{"formula": "hydroxylated bixbyite Y2O3(111), with 3.1 bridging OH per nm²", "case": "band of the bend of OH bonded to three Y (the lower in wavenumber of 2 such; one mode per cell) at the reacting site before the step O-H* + SiMe3(NMe2) → O-SiMe3* + HNMe2, 1.9 nm² cell", "xc": "r2SCAN+rVV10", "remark": "such values missed their lab check in r2SCAN+rVV10", "wave number (harmonic) [cm^-1]": 495, "harmonic vibrational frequency upon H-to-D isotopic substitution [cm^-1]": 359}
{"formula": "Al2O3 on InGaZn4O7 (both amorphous)", "case": "Zn atom (bonded to 3 O at 1.86 to 1.93 Å; 2.6 Å from the defect's centre; 1.1 Å into the amorphous InGaZn4O7 from the interface) at an O vacancy (charge +2; 2.2 Å into the amorphous InGaZn4O7 from the interface) in a stack", "xc": "HSE06 ΔSCF", "remark": "atoms' shifts narrowly missed their lab check; one small model of the interface", "ΔBE (Zn 2p, same atom, with defect minus without) [eV]": 1.40}
{"formula": "V_O near the nitrided SiO2/polar-face 4H-SiC interface", "case": "0.6 Å into the amorphous SiO2 from interface 2, the C face, (000-1), of 4H-SiC against nitrided SiO2, total charge 0, reaction: Si-C + H2 → Si-H + H-C", "xc": "HISS + transition-state theory with a kT/h prefactor", "remark": "one path at one site in one model; not checked against measurements", "log10(k_reverse [s⁻¹]) at 125 °C, incl. ZPE": -20.8, "log10(k_reverse [s⁻¹]) at 400 °C, incl. ZPE": -6.8}
{"formula": "third intermediate in the aqueous cleavage of the Si-O bond of Si(NH2)2(OH)-OSiH3 (a cluster model of silicon oxynitride) by water (helped by NH3)", "case": "3 further explicit waters, etchant at 1 mol/L, associative path; at this point: adduct", "xc": "ωB97M-V/SMD//B3LYP-D4", "bond order (Wiberg) of the Si–O linkage to the departing fragment": 0.59, "IAO partial charge of the central Si [e]": 1.80, "IAO charge q(O) of the leaving atom [e]": -1.03}
{"formula": "NiAl", "sg": "Pm-3m", "case": "cleavage on the (210) plane, cut between atomic planes 0.64 Å apart, with Ni outermost on one side and Al on the other", "xc": "r²SCAN", "remark": "not checked against measurements; r2SCAN probably overstates the clean faces' magnetism", "relaxed cleavage energy (sum over both faces, 1×1 cell) [J/m^2]": 4.49, "rigid W_sep (both faces together, unrelaxed) [J/m^2]": 4.71, "critical cleavage stress σc for rigid separation [GPa]": 28.2, "opening displacement at peak traction [Å]": 0.6, "unrelaxed work of separation per bond broken [eV]": 0.38}
{"formula": "c-BN", "case": "Mg-H pair (Mg_B–H_i), charge -2, atom: Mg with 1 H at 1.58 Å, 4 N at 1.81 to 1.85 Å and 1 B at 2.26 Å, part of the defect", "xc": "r²SCAN", "ground-state Bader charge of Mg [e]": 1.54}
{"formula": "amorphous SrTiO3", "case": "reaction Sr-O + NH3 → Sr-NH2 + H-O of one molecule with one Sr-O bond, at one 2.5 Å bond picked as typical, with the attacked Sr bonded to 8 O, and the leaving O to 1 Ti and 4 Sr at angles of 87°, 95°, 104° and 105° to the bond", "xc": "transition-state theory on r2SCAN+rVV10", "remark": "not checked against measurements; a learned potential made the glass; other bonds change too; the search is unsure in glasses with a metal; includes the molecule's move from another atom, where it may react more easily; the attacked bond doesn't fully break; no tunnelling or back reaction", "decadic logarithm of the rate coefficient in s⁻¹ for a molecule in the site neighbouring the bond at 400 °C": 4.2, "decadic logarithm of the rate coefficient in s⁻¹ for a molecule in the site neighbouring the bond at 900 °C": 8.2}
{"formula": "monoclinic ZrO2", "sg": "P21/c", "case": "C-Si pair (C_O–Si_Zr), charge +1, spin 1/2, on the O site with 4 Zr at a mean 2.21 Å, about C1 symmetry, nucleus: Si with 3 O at 1.64 to 1.67 Å and 1 C at 1.86 Å, part of the defect, 1.86 Å from the atom with the most spin", "xc": "r2SCAN on HSE06 geometries", "remark": "this charge is never the stable one; the isotropic part lacks core polarization", "²⁹Si Fermi contact term [MHz]": 39.6, "²⁹Si anisotropic HFCC A_aniso (A∥ = A_iso + 2A_aniso) [MHz]": -3.41}
{"formula": "α-Al2O3(0001), clean to start with, with oxygen replaced by 2 chlorine atoms at 2.9 per nm²", "case": "recoil ejection of AlCl from the surface, kick along the outward normal to the group fragment of 1 Al and 1 Cl as a whole with ligands that it shared with its neighbours, which has 3 Al-O and 1 Cl-Al bonds to the surface and whose Al lies 2.31 Å below the highest atom, 1.37 nm² cell at 0 K, one trajectory after a recoil of 22.56 eV", "xc": "r2SCAN molecular dynamics", "net potential-energy increase ΔEp after 60.58 fs [eV]": 14.19, "net potential-energy increase ΔEp after 72.69 fs [eV]": 14.52, "net potential-energy increase ΔEp after 85.25 fs [eV]": 14.74, "net potential-energy increase ΔEp after 96.45 fs [eV]": 14.83}
{"formula": "solid C6H17BClN (SMILES CC[N+]([BH2-]Cl)(CC)CC)", "case": "crystal type: molecular, space group: P21, formula units per primitive cell: 2", "xc": "PBE0-D4//rev-vdW-DF2", "remark": "the same calculation in rev-vdW-DF2 missed its lab check on differences between like compounds", "electronic energy change on sublimation (no vibrational terms) [kJ mol⁻¹]": 87.7, "enthalpy of sublimation at 298 K [kJ mol⁻¹]": 82.6, "dispersion component (D4) of the static energy of sublimation [kJ mol⁻¹]": 73.6}
{"formula": "bare Ru(0001)", "case": "band of the skeletal bend at Si bonded to three F and two Ru (mixed with the symmetric Ru-Si stretch of Si bonded to three F and two Ru; the higher in wavenumber of 2 such; one mode per cell) at the reacting site before the step F* + SiF3* → SiF4 (earlier: SiF4 dissociates at its bond to F), 1.0 nm² cell", "xc": "rev-vdW-DF2", "remark": "such values missed their lab check in r2SCAN+rVV10", "wave number (harmonic) [cm^-1]": 424}
{"formula": "amorphous SiO2 on amorphous InGaZnO4 (model 2)", "case": "Al on Ga's site with added H (charge +1; 6.3 Å into the amorphous InGaZnO4 from the interface; nearest its centre are O at 1.1 Å, H at 1.3 Å and Al at 1.3 Å) in a stack", "xc": "PBEsol on HSE06 geometries", "remark": "atoms' shifts narrowly missed their lab check; one small model of the interface; includes a wider rearrangement of the stack", "defect-induced initial-state ΔEB(Ga 2p) for one atom at a distance of 3.5 Å from the defect center [eV]": 0.32, "defect-induced initial-state ΔEB(Zn 2p) for one atom at a distance of 3.7 Å from the defect center [eV]": 0.34, "defect-induced initial-state ΔEB(Ga 2p) for one atom at a distance of 3.8 Å from the defect center [eV]": 0.02, "defect-induced initial-state ΔEB(Zn 2p) for one atom at a distance of 4.3 Å from the defect center [eV]": 0.04}